Calculated properties

When the etch step Cl(g) → Cl (on the site's own Si), with none of the surface's bonds parted (the first reaction of Cl• near the Si-Si back bond of (*Si)3SiCl) on Si(111), with one H on each top Si atom (1.15 nm² cell) is calculated with r2SCAN+rVV10 (remark: a structure isn't fully relaxed; its electronic state is in doubt; the etchant has already bound at the start; the saddle may be that of another motion), the ZPE correction to Ea, referenced to the start of the path is -0.02 eV.
We ran r2SCAN+rVV10 on the etch step (*O)2Si(OH)2 + HCl(g) → (*O)2SiCl(OH) + H2O(g) (HCl replacing OH) on amorphous SiO2 with an OH coverage of 4.1 nm⁻² (four-coordinate silicon site, initial bond distances to oxygen 1.60, 1.63, 1.64 and 1.64 Å, 1.45 nm² cell) (remark: one patch of a glass that a learned potential made; one site of one small amorphous model; the surface is metastable, as it has a lower form) and found that its ZPE(TS) − ZPE(adsorbed state) is 0.09 eV, its zero-point vibrational energy correction to the TS energy, with separated reactants as the zero of energy is 0.14 eV, its ΔZPE of adsorption before reaction is 0.05 eV and its ZPE correction to the reaction energy (separated reactants → separated products) is 0.03 eV.